hybrid DFT (HSE06) predicts that the point defect Fe_Al in wurtzite aluminium nitride (#186) (charge +1, spin 2, about C3v symmetry, nucleus: Al with 4 N at 1.87 to 1.95 Å, 3.12 Å from the atom with the most spin, mean of 3 alike) has a quadrupole coupling eQVzz/h of ²⁷Al of 6.66 MHz, a field-gradient asymmetry η of 0.55, a net spin on the atom (in its Voronoi cell) of 0.008 electrons, a net s spin on the atom (in its PAW sphere) of 0.002 electrons and a net p spin on the atom (in its PAW sphere) of 0.005 electrons.